Calculated properties

compound & space group & case & functional & remark & result \\
\hline
(1 1 0) tetragonal ZrBi surface & #129 & 11.2 Å film & PBEsol & - & density of states within about 0.2 eV of the Fermi level 0.560 states/eV per atom \\
(1 0 0) tetragonal YRh2B2C surface & #139 & 3.7 Å film & PBEsol & - & density of states within about 0.2 eV of the Fermi level 0.401 states/eV per atom \\
Ba2PdSn6 & P-3m1 & (10-10) surface, 17.8 Å film & HSE12s & - & density of states within about 0.2 eV of the Fermi level 0.292 states/eV per atom \\
Sc2PdCu2 & - & (110) slab, about 12 Å thick (on the ordered crystal's own axes), with Ni for the outermost Cu & HSE12 & - & density of states within about 0.2 eV of the Fermi level 0.346 states/eV per atom \\
Sr2Ir2Sn & C2/c & (100) surface, 9.9 Å film & r2SCAN & - & density of states within about 0.2 eV of the Fermi level 0.759 states/eV per atom \\
(1 1 0) tetragonal Hf3Mn2Pd surface & #123 & 6.7 Å film & r2SCAN & - & density of states within about 0.2 eV of the Fermi level 0.854 states/eV per atom; spin polarisation near the Fermi level -47.65 %; largest spin moment on one atom 3.234 μB \\
monoclinic ScHfAu4 & #12 & - & optB88-vdW & - & density of states within about 0.2 eV of the Fermi level 0.204 states/eV per atom \\
Au5Sn2Sb2 & C2/m & (010) surface, 4.4 Å film & HSE06 & doubtful & density of states within about 0.2 eV of the Fermi level 0.390 states/eV per atom \\
HfTiCu & - & (110) slab, about 11 Å thick & r2SCAN & - & density of states within about 0.2 eV of the Fermi level 0.999 states/eV per atom \\
TiNbNi2Zn2 & - & (10-10) slab, about 15 Å thick, with Pd for the outermost Ni & PBEsol & - & density of states within about 0.2 eV of the Fermi level 0.706 states/eV per atom \\
Sc5SnTe5 & C2/m & (010) surface, 8.7 Å film & PBEsol & - & density of states within about 0.2 eV of the Fermi level 0.380 states/eV per atom \\
(10-10) hexagonal Hf6AlAs2 surface & #189 & 12.5 Å film & TM & - & density of states within about 0.2 eV of the Fermi level 0.885 states/eV per atom \\
tetragonal Ta4Rh5In & #123 & - & r²SCAN+SOC & - & density of states within about 0.2 eV of the Fermi level 0.696 states/eV per atom \\
(1 0 0) tetragonal SrCuZnGe2 surface & #129 & 8.6 Å film & HSE03 & doubtful & density of states within about 0.2 eV of the Fermi level 0.399 states/eV per atom \\
(11-20) rhombohedral Fe3Ni5 surface & #160 & 4.9 Å film & r2SCAN & - & density of states within about 0.2 eV of the Fermi level 0.830 states/eV per atom; spin polarisation near the Fermi level -63.77 %; largest spin moment on one atom 3.252 μB \\
VPd3Cu2 & P4/mmm & - & PBEsol & - & density of states within about 0.2 eV of the Fermi level 0.806 states/eV per atom; shear modulus (Hill average) 72.39 GPa; Young's modulus (Hill average) 193.3 GPa; elastic constant C11 292.7 GPa; elastic constant C12 129.2 GPa; elastic constant C13 170.2 GPa \\
(0 0 1) orthorhombic ScIrAl2 surface & #63 & 3.5 Å film & PBEsol & - & density of states within about 0.2 eV of the Fermi level 0.842 states/eV per atom \\
(0 0 1) tetragonal Y2RhAl4Ge2 surface & #139 & 9.8 Å film & r²SCAN+rVV10 & - & density of states within about 0.2 eV of the Fermi level 0.596 states/eV per atom \\
(10-10) trigonal Pt3GeBi5 surface & #157 & 11.4 Å film & PBEsol & doubtful & density of states within about 0.2 eV of the Fermi level 0.581 states/eV per atom \\
rhombohedral SrPuO4 & #166 & - & PBEsol+SOC & doubtful & density of states within about 0.2 eV of the Fermi level 0.620 states/eV per atom \\
HfZrTi2N4 & R-3m & - & r2SCAN & - & density of states within about 0.2 eV of the Fermi level 0.386 states/eV per atom \\
Pd7Ag2 & - & (10-11) film, about 11 Å thick ({311} on the underlying cubic axes) & r2SCAN & - & density of states within about 0.2 eV of the Fermi level 1.363 states/eV per atom \\
tetragonal ScMnRuSi2 & #119 & - & PBEsol & - & density of states within about 0.2 eV of the Fermi level 0.410 states/eV per atom; spin polarisation near the Fermi level 13.17 %; shear modulus (Hill average) 70.50 GPa; Young's modulus (Hill average) 184.8 GPa; elastic constant C11 229.8 GPa; elastic constant C12 127.7 GPa \\
(1 0 1) tetragonal WRh2 surface & #141 & 7.6 Å film & HSE06 & - & density of states within about 0.2 eV of the Fermi level 0.538 states/eV per atom \\